First-principles data

With r²SCAN+rVV10, we obtain for monoclinic (P21/c) HfO2 with S on 1.56% of the anion sites (stress-free, Hf32O63S cell) an average Z*_Born(Hf) of 5.15 e, an average Z*_Born(O) of -2.59 e and an average Z*_Born(S) of -1.89 e.